Calculated properties

PBE+D3(BJ) run on HfTiBrCl7 [P1, No. 1] finished: energy of mixing from HfTiCl8 and HfTiBr8 in the P2 structure = 4.029 meV/atom
AM05 run on KInTe2 [I4/mcm], (101) surface, 11.3 Å film finished: electron affinity = 3.34 eV
DFT (r2SCAN) run on (1 1 0) ZB GaAs surface, t_film = 10.1 Å finished: electron affinity = 4.11 eV [observed: electron affinity 4.07 eV (single crystal, (110) face, photoelectric threshold minus gap)]
DFT-PBEsol run on AgBiSeS [P2/m, No. 10] finished: volume = 22.6 Å³ per atom
DFT (LDA) run on K8SnSi3O12 [Pm, No. 6] (remark: doubtful) finished: hole mass (harmonic mean over directions) = 1.803 m_e
rigid-ion Morse (force field) run on Al4GeO8 [C2/m, No. 12] finished: bulk modulus = 201 GPa
DFT (LDA) run on (0 1 0) FeB4 surface [Pnnm, No. 58], t_film = 10.5 Å (remark: doubtful) finished: work function = 6.00 eV
PET-OMat-S (machine-learned potential) run on Sn3SiGe4 [P-43m], Al substituting for Sn, 1 in 12 finished: substitution energy = -0.08 eV
SCAN run on WMo3S8 [Pmm2, No. 25] finished: theoretical widest gap near the Fermi level = 1.003 eV, theoretical gap between filled and empty levels = 1.003 eV
HSE06@PBE run on (10-10) HgSe surface [P3221, No. 154], t_film = 4.9 Å finished: ionization potential = 5.84 eV [observed: HgSe (F-43m): ionisation energy 5.8 eV (photoelectric threshold)]
PBE+D3(BJ) run on Mo2TeS3 [Cm], sheet, 1 layer (remark: doubtful) finished: ionization potential = 5.03 eV
TPSS run on Si5C3Ge2 [Cm, No. 8], Ga on the Si site (site 2 of 5), 1 out of 15 finished: density of states within about 0.4 eV of the Fermi level = 0.173 states/eV per atom
DFT-PBE run on (0 1 0) BaPI surface [Cc, No. 9], t_film = 7.6 Å (remark: doubtful: the cells may differ in a second way, such as a distortion that only some of them made, so their differences needn't come from the stated change) finished: mean distance to the nearest neighbour = 2.830 Å, distance between the film's outermost nuclei = 7.865 Å, shortest distance between two atoms = 2.066 Å
PW91 run on brezinaite (Cr3S4) [C2/m, No. 12], (0 0 1) surface, t_film = 10.8 Å finished: work function = 5.06 eV
optB88-vdW run on monoclinic HfO2 [P21/c], (001) surface, 5.2 Å film finished: ionization potential = 7.44 eV
SCAN run on GeTe, ultrathin sheet finished: electron affinity = 3.49 eV